First-principles data

[GFN1-xTB (tight binding)] PbGe7 (space group R3): DOS near EF (about ±0.2 eV) = 0.374 states/eV per atom, Hill-averaged shear modulus GH = 22.49 GPa, VRH-averaged elastic modulus E = 60.11 GPa, c11 = 87.18 GPa, c12 = 49.37 GPa, c13 = 48.32 GPa
[HSE06 hybrid DFT] NbMo2RuN4 (space group P3m1): DOS near EF (about ±0.2 eV) = 0.399 states/eV per atom
[DFT (PBEsol)] TiZr2HfN4 (space group No. 65): DOS near EF (about ±0.2 eV) = 0.384 states/eV per atom, Hill-averaged shear modulus GH = 166.9 GPa, VRH-averaged elastic modulus E = 415.5 GPa, VRH Poisson's ratio = 0.245, longitudinal sound velocity vl (polycrystalline) = 7.553 km s⁻¹, S-wave velocity of the polycrystalline material = 4.392 km s⁻¹
[HSE06 hybrid DFT] Zn5AgNi (space group No. 123): DOS near EF (about ±0.2 eV) = 0.287 states/eV per atom
[DFT-LDA] CuNiMg (space group No. 74): DOS near EF (about ±0.2 eV) = 0.549 states/eV per atom
[LAK] CoIrMnGe (space group No. 216), under 12 GPa pressure: DOS near EF (about ±0.2 eV) = 0.240 states/eV per atom, mean Fermi velocity ⟨vF⟩ = 6.518 10⁵ m/s, spin polarization ratio near the Fermi energy = 74.80 %, maximum local spin moment = 3.555 μB
[HSEsol] Hf2TiC2 (space group R-3m): DOS near EF (about ±0.2 eV) = 0.335 states/eV per atom
[r2SCAN meta-GGA] Hf3B4 (space group No. 71): DOS near EF (about ±0.2 eV) = 0.292 states/eV per atom
[HSEsol] AlZn2SrSi (space group No. 44), constrained to the CaZn2AlSi lattice: DOS near EF (about ±0.2 eV) = 0.167 states/eV per atom
[HSE06 hybrid DFT] SrCuNiP2 (space group I-4m2): DOS near EF (about ±0.2 eV) = 0.223 states/eV per atom, Hill-averaged shear modulus GH = 73.51 GPa, VRH-averaged elastic modulus E = 179.0 GPa, c11 = 189.4 GPa, c12 = 61.90 GPa, c13 = 62.55 GPa
[DFT (PBEsol)] RuScK2O6 (space group No. 225): DOS near EF (about ±0.2 eV) = 0.356 states/eV per atom, Hill-averaged shear modulus GH = 84.70 GPa, VRH-averaged elastic modulus E = 212.2 GPa, c11 = 295.7 GPa, c12 = 66.32 GPa, c44 = 69.03 GPa
[DFT-LDA] Ti3S3Se2Te (space group No. 146): DOS near EF (about ±0.2 eV) = 0.341 states/eV per atom